| Compound | Case | Functional | Remark | Initial-state O 1s binding-energy shift (relative to its element's mean in the defect-free film) [eV] | Initial-state O 1s binding-energy shift (relative to the same atom without the defect) [eV] |
|---|---|---|---|---|---|
| amorphous Ga-Zn oxide (Ga:Zn = 1:1) | O atom (bonded to 3 Ga and 1 Zn; to 2 Ga and 1 Zn without the defect; 3.58 Å from the defect) at an O vacancy (charge +2; the missing O was bonded to 2 Ga and 2 Zn; nearest metals Ga at 1.9 Å, Zn at 2.2 Å, Zn at 2.3 Å, Ga at 3.3 Å and Zn at 3.6 Å) | r²SCAN | not checked against measurements; a learned potential made the glass; includes a lasting rearrangement of the glass; without the cell's charged background, about 0.2 eV higher per unit of positive charge; with the core hole its sign may differ | 0.53 | 0.38 |